Computed values

gaseous P(SMe)3, name: tris(methanethiolato)phosphine by ωB97M-V//ωB97X-D3(BJ) → P 3p share of the extra electron's orbital in the relaxed anion 44 %, S 3p share of the extra electron's orbital in the relaxed anion 40 %, share of the extra electron's orbital in the relaxed anion that lies outside the free atoms' occupied shells 4 %, root-mean-square radius of the extra electron's orbital in the relaxed anion 2.3 Å